According to r²SCAN+rVV10, BuNH2 adsorbed on α-cristobalite SiO2(101) with 2.4 OSiMe3 and 2.4 OH per nm² (coverage 0.61 per nm², intact) (remark: one of several forms of this termination) has a net Bader charge on the adsorbate of 0.09 e and a vacuum level shift on adsorption of -0.21 eV. According to r²SCAN+rVV10, the reaction Si-C + HF → Si-F + H-C of one molecule with one Si-C bond in amorphous Si40O40N18C10H14 cell representing SiOCN with 11 at.% H (mean over 3 typical bonds) (remark: this method missed its lab check on reaction energies; the glass is a bond-switching model) has a reaction energy (from the free gas and the empty glass, negative if favourable) of -0.66 eV.